Computed values

The (110) facet of YbAu2 [#139] (12.9 Å thick film) was studied in r²SCAN, where its surface energy γ equals 0.8 J m-2.
Within HSE06, the (100) facet of Mn2CrCGe [#140] (7.8 Å thick film) (remark: doubtful: it includes the strain energy of another functional's geometry) is found to have a surface energy γ of 1.1 J m-2.
Within LAK, the (100) surface of GaB4As5 [Imm2] (6.9 Å film) (remark: doubtful: it includes the strain energy of another functional's geometry) is found to have a surface energy γ of 1.1 J m-2.
Within r²SCAN+D3(BJ), the (11-20) facet of CaGeSeO6 [#149] (7.3 Å thick film) is found to have a surface energy γ of 1.3 J m-2.
The (100) facet of Ta2NbGa2 [#127] (6.8 Å thick film) was studied in HSE06 (remark: doubtful: it includes the strain energy of another functional's geometry), where its surface energy γ equals 2.9 J m-2.
The (10-10) facet of Rb2AgCoCl6 [#164] (5.9 Å thick film) was studied in r²SCAN, where its surface energy γ equals 0.1 J m-2.
The (10-11) facet of Ta6Ni7 [#166] (4.1 Å thick film) was studied in MACE-MPA-0 (machine-learned potential), where its surface energy γ equals 2.7 J m-2.
Within PBEsol, the (100) surface of Mg2Au2Ag3 [C2/m] (8.8 Å film) is found to have a surface energy γ of 1.2 J m-2.
The (101) facet of LaCoSb2 [#129] (11.9 Å thick film) was studied in HSE06 (remark: doubtful: it includes the strain energy of another functional's geometry), where its surface energy γ equals 0.8 J m-2.
The (110) surface of Mn2Fe2PdNi3 [P4/mmm] (7.5 Å film) was studied in PET-OMat-S (machine-learned potential), where its surface energy γ equals 1.9 J m-2.
Within PBEsol, the (001) facet of ZnWO4 [#14] (10.3 Å thick film) is found to have a surface energy γ of 0.7 J m-2.
The (010) surface of Ga4AlAsSb4 [Cm] (8.5 Å film) was studied in PET-OMat-S+D3(BJ) (machine-learned potential), where its surface energy γ equals 0.7 J m-2.
Within PBEsol, the (110) facet of Zr4NO [#109] (5.4 Å thick film) is found to have a surface energy γ of 2.4 J m-2.
Within SevenNet-l3i5 (machine-learned potential), the (100) facet of VAu3 [#129] (9.3 Å thick film) is found to have a surface energy γ of 1.2 J m-2.
The (11-20) surface of KBiSeTe [R3m] (10.9 Å film) was studied in GAM, where its surface energy γ equals 0.3 J m-2.
The (010) surface of Rh2O3 [Pbcn] (5.2 Å film) was studied in PET-OMat-S (machine-learned potential), where its surface energy γ equals 1.4 J m-2.
Within HISS, the (100) surface of Au2Ag [Pnma] (8.7 Å film) (remark: doubtful: it includes the strain energy of another functional's geometry) is found to have a surface energy γ of 1.1 J m-2.
Within HSE06, the (100) surface of Nb3WMo2 [Cmmm] (9.0 Å film) (remark: doubtful: it includes the strain energy of another functional's geometry) is found to have a surface energy γ of 2.9 J m-2.
The (101) facet of PtCuGa4 [#123] (10.1 Å thick film) was studied in PBEsol, where its surface energy γ equals 1.1 J m-2.
The (001) surface of AuAsTe [C2/m] (13.1 Å film) was studied in r²SCAN, where its surface energy γ equals 0.1 J m-2.
The (10-11) facet of Ag2Cu2In [#166] (10.0 Å thick film) was studied in PET-OMat-S (machine-learned potential), where its surface energy γ equals 0.4 J m-2.
The (10-10) facet of BaPt2In [#194] (12.0 Å thick film) was studied in MACE-MPA-0 (machine-learned potential), where its surface energy γ equals 1.0 J m-2.
The (10-11) facet of Au3Ag2In3 [#193] (11.0 Å thick film) was studied in r²SCAN, where its surface energy γ equals 0.8 J m-2.
Within LDA, the (010) facet of Au4Ag3 [#71] (10.2 Å thick film) (remark: doubtful: it includes the strain energy of another functional's geometry) is found to have a surface energy γ of 1.5 J m-2.
Within MACE-MPA-0 (machine-learned potential), the (110) facet of Hf5MnRh4 [#123] (9.0 Å thick film) is found to have a surface energy γ of 1.5 J m-2.
Within LDA, the (10-11) facet of Ca4Zn2Al [#166] (8.7 Å thick film) (remark: doubtful: it includes the strain energy of another functional's geometry) is found to have a surface energy γ of 0.6 J m-2.
The (100) surface of NaMg2AlSe4 [I-42m] (15.7 Å film) was studied in BLYP+D3 (remark: doubtful: it includes the strain energy of another functional's geometry), where its surface energy γ equals 0.9 J m-2.
The (10-10) facet of Pb3Sn3S2Se4 [#164] (3.6 Å thick film) was studied in vdW-DF3-opt1 (remark: doubtful: it includes the strain energy of another functional's geometry), where its surface energy γ equals 0.6 J m-2.
The (001) facet of Ta2Pd4Au3 [#12] (16.3 Å thick film) was studied in PBEsol, where its surface energy γ equals 1.9 J m-2.
The (010) facet of CdZn4Se3Te2 [#44] (8.4 Å thick film) was studied in PET-OMat-S (machine-learned potential), where its surface energy γ equals 0.2 J m-2.
The (010) facet of PdNi2Ge2 [#6] (9.2 Å thick film) was studied in PET-OMat-S (machine-learned potential), where its surface energy γ equals 1.3 J m-2.
Within vdW-DF2, the (10-10) facet of Sr2Mg6Sn3 [#189] (14.9 Å thick film) (remark: doubtful: it includes the strain energy of another functional's geometry) is found to have a surface energy γ of 0.6 J m-2.